DFT results

| compound | system | theory | remark | Ir 4f7/2 BE (vs. E$_F$, one-point calibration to experiment) [eV] | Ir 4f7/2 BE shift from the substrate signal [eV] |
|---|---|---|---|---|---|
| Ir(111) slab with a p(2×2) array of O adatoms in threefold fcc positions (¼ monolayer) | surface Ir atom (bonded to O and 9 Ir, and to C of the adsorbate; 1.0 Å below the adsorbate-free surface's top heavy atom) beside intact adsorbed CoCp(CO)2, coverage 0.98 per nm² | PBEsol ΔSCF on r2SCAN+rVV10 geometries | its lab check passed, but had no case like this; at best metastable, as a reacted form is lower; a bond of the surface opens | 61.04 | 0.23 |